First-principles data

Formula	System	Method	Remark	Infrared intensity (per cell, field normal to the surface) [km/mol]
low-cristobalite SiO2(101) (single-silanol coverage: 4.9 nm⁻²)	band of the symmetric C-H stretch of CH3 bonded to Si (3 modes per cell) at the reacting site before the step O-SiMe3* + SiH2(NEt2)2 → O-SiH2(NEt2)* + SiMe3(NEt2) (earlier: SiMe3(NMe2) binds at O-H and loses NMe2 as HNMe2), 1.6 nm² per periodic cell	r2SCAN+rVV10	not checked against measurements	2.2